Calculated properties

* hexagonal Hf$_6$RuSb$_2$ [P$\bar{6}$2m]: DFT-r2SCAN modulus of rigidity (G) 66 GPa, Young's modulus (Y) 171 GPa